DFT results

Task: estimate the r²SCAN result for Sr2AlSi (Amm2).
Answer: ⟨V_Bader⟩(Sr) 22.7 Å3, ⟨V_Bader⟩(Al) 32.6 Å3 and ⟨V_Bader⟩(Si) 44.2 Å3

Q: What does r²SCAN give for Sc2VC3 (Pbam)?
A: The ⟨V_Bader⟩(Sc) is 9.6 Å3, the ⟨V_Bader⟩(V) is 8.9 Å3 and the ⟨V_Bader⟩(C) is 13.5 Å3.